Computed values

Within HSE, hexagonal MnFeGe in P-62m is found to have a density of states within about 0.4 eV of the Fermi level of 0.282 states/eV per atom, a spin polarisation near the Fermi level of -30.92 % and a largest spin moment on one atom of 3.620 μB.

Within GGA-PBEsol, monoclinic GdCoB₂ in Cc is found to have a largest spin moment on one atom of 6.945 μB.